DFT results

K2ZnTe2 (#72) | r²SCAN+rVV10 | incompressibility 21 GPa